DFT results

1. aqueous cleavage of the Si-Si bond of SiH2(OH)-SiH2BH3⁻ (a cluster model of boron-doped silicon) by HF, 3 further explicit waters, etchant at 1 mol/L, associative path: ωB97M-V/C-PCM//B3LYP-D4 (remark: this method missed its lab check; in ωB97M-V/SMD it lies below a neighboring minimum, so is no barrier from that side) ΔG‡(TS1) relative to separated reactants (Si–F formation + 2 H transfers, 25 °C) 72.3 kJ mol⁻¹
2. alpha-quartz SiO2 [P3221], interstitial Au, charge 0, spin 1/2, about C1 symmetry, nucleus: O with 2 Si at 1.62 to 1.70 Å, 2.58 Å from the atom with the most spin: HSE06 hybrid DFT (remark: this charge is never the stable one) Fermi contact hyperfine coupling a_iso of ¹⁷O -71.0 MHz, b(¹⁷O) in A∥ = a + 2b -24.7 MHz, eQV_zz/h at the ¹⁷O nucleus -4.81 MHz, EFG asymmetry (V_xx − V_yy)/V_zz 0.54, integrated spin magnetization in the atom's Voronoi volume 0.149 electrons, local s-channel spin population (PAW-sphere projection) 0.009 electrons
3. gas-phase dissociative electron attachment e⁻ + SnH3(NEt2) → SnH2(NEt2) + H⁻: PBE0-D3(BJ)//ωB97X-D3(BJ) (remark: not checked against measurements) thermochemical onset at 0 K 2.27 eV
4. initially unpassivated copper (110) surface with chlorine adsorbed to an areal density of 11.2 atoms/nm², reaction Cl(g) → Cl(surface), 0.72 nm² cell: rev-vdW-DF2//r2SCAN+rVV10 (remark: r2SCAN+rVV10 missed its lab check; a rebuilt layer, which a real surface needn't reach) mean differential reaction energy over the range from zero to this coverage -3.10 eV